Calculated properties

formula  system  theory  remark  lower limit of log10 of the uptake rate on bare Si over that on HfO2 (500 °C)  lower limit of log10 of the uptake rate on bare Si over that on HfO2 (600 °C)  upper limit of log10 of the uptake rate on bare Si over that on HfO2 (500 °C)  upper limit of log10 of the uptake rate on bare Si over that on HfO2 (600 °C)
clean Si(100)-p(2×2) with buckled dimers vs. amorphous HfO2 with 6.7 OH/nm²  initial uptake of B2H6 with no inhibitor, P_prec = 10 Pa  transition-state theory on r²SCAN+rVV10 (no better than guessing on published processes)  this method missed its lab check on sticking probabilities; first steps on ideal surfaces, not a film's selectivity; one patch of a glass that a learned potential made; the limits are for a further step that takes 1 s or no time; this approach missed its lab check on selectivity; uptake on HfO2 may be too low; uptake on bare Si may be too low  1.7  0.2  3.9  3.5